According to HSE06, a Na interstitial defect in cristobalite-like GeSe₂ (space group I4̄2d) (remark: this charge state isn't settled) has a r_min(Na–Se), charge state q = +1 of 2.73 Å, a r_min(Na–Se), charge state q = -1 of 2.71 Å, a r_min(Na–Se), charge state q = -2 of 2.70 Å and a r_min(Na–Se), charge state q = -3 of 2.68 Å.